Computed values

Nb5Ti3N8 (P2/m) by GGA-PBEsol (remark: doubtful: the average over energy may be far from the value at the Fermi level itself, and can even change the other way) → electronic density of states near the Fermi level (within about 0.4 eV) 0.443 states/eV per atom